Computed values

According to r2SCAN, from the optical spectrum, FeB-type HfSi [Pnma] has an intraband plasma energy ħω_p of 2.99 eV.
According to r2SCAN, from the optical spectrum, C15 ScFe2 has an intraband plasma energy ħω_p of 3.59 eV.
At the r2SCAN, from the optical spectrum level, Ni8AlSi2 [R-3c] shows an intraband plasma energy ħω_p of 2.29 eV.
At the r2SCAN, from the optical spectrum level, C3 Ge1 Nb6 [P21/m] shows an intraband plasma energy ħω_p of 2.57 eV.
At the r2SCAN, from the optical spectrum level, aurihydrargyrumite (Au6Hg5) shows an intraband plasma energy ħω_p of 4.99 eV.
According to r2SCAN, from the optical spectrum, Co1 Sc4 Zn3 [P4/mmm] has an intraband plasma energy ħω_p of 3.76 eV.
According to r2SCAN, from the optical spectrum, Ga10 Hf11 [I4/mmm] has an intraband plasma energy ħω_p of 1.37 eV.
At the r2SCAN, from the optical spectrum level, Nb2SnC MAX phase [P63/mmc] shows an intraband plasma energy ħω_p of 5.52 eV.
At the r2SCAN, from the optical spectrum level, I2 S1 Th2 [R-3m] shows an intraband plasma energy ħω_p of 3.20 eV.
According to r2SCAN+rVV10, from the optical spectrum, Hf2Sn [P63/mmc] has an intraband plasma energy ħω_p of 2.62 eV.
According to r2SCAN, from the optical spectrum, Na1 S3 Sc2 [P63/mmc] has an intraband plasma energy ħω_p of 3.09 eV.
According to r2SCAN, from the optical spectrum, Au1 Hg1 Pd2 [Fm-3m] has an intraband plasma energy ħω_p of 5.82 eV.
At the PBEsol, from the optical spectrum level, Bi1 O2 Y2 [I4/mmm] (wavelength: 633, thickness: 10) shows an intraband plasma energy ħω_p of 4.71 eV.
At the r2SCAN, from the optical spectrum level, Ca1 P2 Pt6 [Pa-3] shows an intraband plasma energy ħω_p of 1.95 eV.
At the r2SCAN, from the optical spectrum level, Be2 Mn1 Rh1 [Fm-3m] shows an intraband plasma energy ħω_p of 6.06 eV.
According to r2SCAN, from the optical spectrum, S2 Sc3 Se1 [P-3m1] has an intraband plasma energy ħω_p of 4.90 eV.
At the r2SCAN, from the optical spectrum level, Ca2 Ni1 Pd2 [Immm] shows an intraband plasma energy ħω_p of 3.41 eV.
At the r2SCAN, from the optical spectrum level, Al2 Cu1 Mn1 [I4/mmm] shows an intraband plasma energy ħω_p of 3.97 eV.
According to r2SCAN, from the optical spectrum, Mg1 Pd2 Si1 [Cmcm] has an intraband plasma energy ħω_p of 4.95 eV.
At the r2SCAN, from the optical spectrum level, Au3 La1 Si2 [Cmcm] shows an intraband plasma energy ħω_p of 4.70 eV.
According to r2SCAN, from the optical spectrum, Cu1 Ge1 Nb1 [Pnma] has an intraband plasma energy ħω_p of 1.97 eV.
According to r2SCAN, from the optical spectrum, B2 Pt5 [C2/c] has an intraband plasma energy ħω_p of 5.15 eV.
At the r2SCAN+rVV10, from the optical spectrum level, Hg1 Sb2 [P-3m1] shows an intraband plasma energy ħω_p of 5.80 eV.
At the r2SCAN, from the optical spectrum level, Ti3TlN [Pm-3m] shows an intraband plasma energy ħω_p of 1.08 eV.